DFT results

Calculations on a Te atom occupying a S lattice site (Te$_{S}$) (next to 1 Sn and 2 Zr) in monoclinic ZrSnS$_{4}$ in P2/m (1 of 16 replaced) with DFT-LDA (remark: doubtful: it includes the strain energy of another functional's geometry) yield a substitutional energy of 1.0 eV.